ordered BeCdSe₀.₅S₁.₅ (space group No. 6) by GLLB-SC => theoretical band gap Eg 3.44 eV
ScZrPSe (space group No. 160) by HISS => theoretical band gap Eg 0.00 eV
ZrFePt₂ (space group No. 12) by DFT (LDA) => theoretical band gap Eg 0.00 eV
CsCdCuSe2 (space group Cmme) by DFT-HSE06 => theoretical band gap Eg 2.70 eV